Within GGA-PBEsol, sulfur on the phosphorus site (site 2 of 3) in triclinic Al<sub>4</sub>P<sub>3</sub>Sb (No. 1) (1 in 12) is found to have a substitution energy of 0.03 eV.